Computed values

## O vacancy near the SiO2/4H-SiC(11-20) interface, distance from interface 1 into the amorphous SiO2: 0.6 Å
HISS results
remark: one site in one model; the same calculation in HSE06 missed its lab check
transition level above valence band of 4H-SiC (+2/+1): 0.33 eV
transition level above valence band of 4H-SiC (+1/0): 0.33 eV